First-principles data

Experiment gives BiBr3 (P21/c) a density of 5720 kg/m³ (298 K). According to r2SCAN+D4, orthorhombic BiBr3 (bismuth bromide) in Cmcm, No. 63 has a density ρ of 6.19 g/cm3 and an energy relative to competing phases of 38 meV/atom. According to DFT (r2SCAN), orthorhombic GeSbAs in Pnma, No. 62 has a density ρ of 5.59 g/cm3, an energy relative to competing phases of 45 meV/atom and an atomisation energy per atom of 3.09 eV atom⁻¹. According to DFT (r2SCAN), Sr2CaGa in Cmcm has a density ρ of 3.00 g/cm3 and an atomisation energy per atom of 2.37 eV atom⁻¹. According to DFT (PBEsol), rhombohedral Sc2NS in R-3m, No. 166 has a density ρ of 4.06 g/cm3 and a D(EF) of 0.35 per eV per atom. At the DFT (r2SCAN) level, orthorhombic Sn2SICl in Pnma, No. 62 shows a density ρ of 4.39 g/cm3, an energy relative to competing phases of 27 meV/atom and an atomisation energy per atom of 3.08 eV atom⁻¹. At the DFT (r2SCAN) level, cubic tantalum ruthenium phosphide TaRuP in F-43m, No. 216 shows a density ρ of 10.55 g/cm3, an energy relative to competing phases of 223 meV/atom and an atomisation energy per atom of 6.50 eV atom⁻¹. According to DFT (r2SCAN), monoclinic CaGa2GeO6 in P2_1/c, No. 14 has a density ρ of 4.99 g/cm3, an energy relative to competing phases of 35 meV/atom and an atomisation energy per atom of 5.18 eV atom⁻¹. At the DFT (r2SCAN) level, trigonal La2C2Cl in P3_121, No. 152 shows a density ρ of 5.36 g/cm3, an atomisation energy per atom of 5.99 eV atom⁻¹ and a D(EF) of 0.332 per eV per atom. At the DFT (PBE) level, tetragonal sodium gallium germanide NaGa2Ge2 in I4/mmm, No. 139 shows a density ρ of 4.66 g/cm3, an energy relative to competing phases of 34 meV/atom, an atomisation energy per atom of 2.83 eV atom⁻¹ and a D(EF) of 0.30 per eV per atom. At the DFT (r2SCAN) level, orthorhombic LaTcGeSi in Cmcm, No. 63 shows a density ρ of 6.90 g/cm3, an energy relative to competing phases of 23 meV/atom, an atomisation energy per atom of 5.41 eV atom⁻¹ and a D(EF) of 0.45 per eV per atom. At the r2SCAN+rVV10 level, rhombohedral ordered Rb0.5Na0.5SnF3 in R-3, No. 148 shows a density ρ of 4.00 g/cm3, an energy relative to competing phases of 177 meV/atom and an atomisation energy per atom of 3.96 eV atom⁻¹. At the DFT (PBEsol) level, tetragonal thorium aluminum germanide Th2AlGe2 in P4/mbm, No. 127 shows a density ρ of 9.33 g/cm3 and a D(EF) of 0.65 per eV per atom. At the DFT (r2SCAN) level, rhombohedral Li-Sr-Rh compound Li6SrRh in R-3m, No. 166 shows a density ρ of 2.24 g/cm3, an energy relative to competing phases of 72 meV/atom, an atomisation energy per atom of 2.09 eV atom⁻¹ and a D(EF) of 0.44 per eV per atom. According to DFT (r2SCAN), Ruddlesden-Popper strontium orthostannate in I4/mmm, No. 139 has a density ρ of 5.72 g/cm3, an energy relative to competing phases of 6 meV/atom and an atomisation energy per atom of 5.24 eV atom⁻¹. According to DFT (r2SCAN), hexagonal Fe-Ru-Os compound FeRu4Os in P-6m2, No. 187 has a density ρ of 13.44 g/cm3, an atomisation energy per atom of 6.27 eV atom⁻¹ and a D(EF) of 0.756 per eV per atom. Experiment gives LiH2PO4 (Pna21) a density of 2.03 g/cm³. According to DFT (PBEsol), orthorhombic LiH2PO4 (lithium dihydrogen phosphate) in Fdd2, No. 43 has a density ρ of 2.38 g/cm3.